## In-Ga-Zn oxide (amorphous, 1:2:1 metal atomic ratio), O atom (bonded to 2 In, 1 Ga and 1 Zn; 2.85 Å from the defect) at an O vacancy (charge 0; the missing O was bonded to 1 In, 2 Ga and 1 Zn; nearest metals Ga at 1.6 Å, In at 1.7 Å, Ga at 2.5 Å, Zn at 2.6 Å and In at 3.8 Å)
HSE06 on r2SCAN geometries results
remark: such values missed their lab check; a learned potential made the glass
quadrupole coupling C_Q of ¹⁷O: -3.86 MHz

## amorphous In-Ga oxide (In:Ga = 1:2), O atom (bonded to 2 In and 1 Ga; 2.65 Å from the defect) at an O vacancy holding one H (charge -1; as H on metal; the missing O was bonded to 4 In; nearest metals In at 2.0 Å, In at 2.1 Å, In at 2.2 Å, In at 2.8 Å and Ga at 3.3 Å)
r²SCAN results
remark: not checked against measurements; a learned potential made the glass; metals trap two of the electrons, and in HSE06 such forms are almost never as stable as charge +1; without the cell's charged background, about 0.2 eV higher per unit of positive charge; with the core hole its sign may differ
initial-state O 1s binding-energy shift (relative to its element's mean in the defect-free film): -0.66 eV
initial-state O 1s binding-energy shift (relative to the same atom without the defect): -0.13 eV

## reaction (CH3)2NNH2* + O* → CH3N(CH2)NH2* + OH* on the Mo(110) surface
RPBE//rev-vdW-DF2 results
activation barrier from the separately adsorbed reactants: 1.47 eV

## P21/c monoclinic ZrO2 with 3.12% Al and 3.12% Sc cation-site substitution and 1.56% compensating O-site vacancies, zero external stress, random alloy modelled by one Zr30AlScO63 SQS
r²SCAN results
mean static permittivity (at fixed strain): 19.9
lowest principal static permittivity (at fixed strain): 16.9
middle principal static permittivity (at fixed strain): 20.9
highest principal static permittivity (at fixed strain): 21.9

## In-Ga-Zn oxide (amorphous, 3:1:1 metal atomic ratio), In atom (bonded to 6 O; 3.61 Å from the defect) at interstitial H (charge -1; as a hydroxyl; nearest metals In at 2.5 Å, Zn at 2.7 Å, In at 2.7 Å, In at 2.8 Å and Zn at 3.1 Å)
r²SCAN results
remark: not checked against measurements; a learned potential made the glass; it may ionize in a larger cell; metals trap two of the electrons, and in HSE06 such forms are almost never as stable as charge +1; without the cell's charged background, about 0.2 eV higher per unit of positive charge; with the core hole its sign may differ
initial-state In 1s binding-energy shift (relative to its element's mean in the defect-free film): -0.10 eV
initial-state In 1s binding-energy shift (relative to the same atom without the defect): -0.19 eV

## initially uncovered monoclinic-phase ZrO2 (-111) facet following adsorption of 5.3 HBr per square nanometre, cell area 1.33 nm²
RPBE//r2SCAN+rVV10 results
remark: a rebuilt layer, which a real surface needn't reach
shift of the vacuum level from the unmodified surface (against the potential deep in the slab): 1.22 eV

## C at the Σ13 symmetric tilt grain boundary of hcp Ru with boundary plane (31-40) and tilt axis [0001], one impurity atom per 0.83 nm²
RPBE results
remark: the same calculation in r2SCAN missed its lab check
segregation energy from an interstitial site in bulk Ru (negative if bound) (most stable site): -1.06 eV

## cubic CaF2 in Fm-3m, C interstitial
G₀W₀@r2SCAN + r2SCAN relaxation energies results
remark: a lower state may be missing; the guest may have taken a host atom's site; an unsure finite-size correction; the host's gap may be too narrow; not converged with the cell's size; not checked against measurements
transition level above valence band (+4/+2): 3.89 eV

## clean W(110), C atom (bonded to 2 H and 2 C; C-C 1.52 Å; one of 3 alike) of intact adsorbed HexSH, adsorbed at an areal density of 0.88/nm²
PBEsol ΔSCF on r2SCAN+rVV10 geometries results
remark: its lab check passed, but had no case like this; at best metastable, as a reacted form is lower
core-level C 1s binding energy (from the Fermi level, calibrated to one measured line): 284.67 eV

## In-Ga-Zn oxide (amorphous, 5:1:3 metal atomic ratio), Zn atom (bonded to 4 O; 2.81 Å from the defect) at interstitial H (charge -1; as H on metal; nearest metals Zn at 1.7 Å, Ga at 1.7 Å, Zn at 2.8 Å, Zn at 2.9 Å and Ga at 3.1 Å)
HSE06 on r2SCAN geometries results
remark: such values missed their lab check; a learned potential made the glass; usually not the lowest form at this charge; includes a lasting rearrangement of the glass
quadrupole coupling C_Q of ⁶⁷Zn: -30.0 MHz

## slab model of the orthorhombic Pca21 HfO2 (011) surface (free-standing, 8 cation layers), polar c direction, ε_∥ = -1.5% (biaxial), each 36 Å² cell carrying 1 extra OH⁻ on its positive surface and 1 extra H⁺ on its negative surface
one-shot HSE06 on r2SCAN+rVV10 orbitals and geometries results
remark: not checked against measurements; sensitive to the arrangement of H; the k-mesh can miss a band edge
electron affinity (from the bulk band edge, polarization's positive face): 1.81 eV
electron affinity (from the bulk band edge, polarization's negative face): 0.85 eV

## the reaction CH3CH2CH* → CH3CH2C* + H* on Al-terminated θ-CuAl2(001)
rev-vdW-DF2 results
remark: this method missed its lab check; the surface itself rearranges
activation barrier from the adsorbed reactant: 1.35 eV

## gas-phase electron-impact dissociative ionization Zr(SiH3)4 + e⁻ → Zr(SiH3)3⁺ (rearranged) + SiH3 + 2e⁻
B2GP-PLYP-D3(BJ)//ωB97X-D3(BJ) results
remark: not checked against measurements
thermochemical threshold energy at 0 K: 7.94 eV

## pair of neutral P and Nb atoms in vacuum, lowest state found, classical two-body scattering using the repulsive portion of V(R), COM collision energy
scalar-relativistic ωB97M-V results
remark: not checked against measurements
momentum-transfer cross section (at 100 eV): 3.83 Å²
momentum-transfer cross section (at 300 eV): 2.32 Å²
momentum-transfer cross section (at 1000 eV): 1.13 Å²
momentum-transfer cross section (at 3000 eV): 0.541 Å²

## clean Co(0001), C atom (bonded to 3 H and C) of intact adsorbed EtSH, adsorbed at an areal density of 1.19/nm²
r2SCAN ΔSCF on r2SCAN+rVV10 geometries results
remark: not checked against measurements; at best metastable, as a reacted form is lower
initial-state part of the C 1s shift (relative to C bonded to 3 H and C in gaseous EtSH, after adding the adsorbate-free surface's work function): 1.37 eV

## zinc-blende GaAs in F-43m, interstitial Mg, charge +2
r²SCAN results
distance from Mg to As (the 4 nearest As): 2.54 Å
stretching force constant between Mg and As (the 4 nearest As): 4.4 eV/Å²
distance from Mg to Ga (the 6 nearest Ga): 2.96 Å
stretching force constant between Mg and Ga (the 6 nearest Ga): 1.7 eV/Å²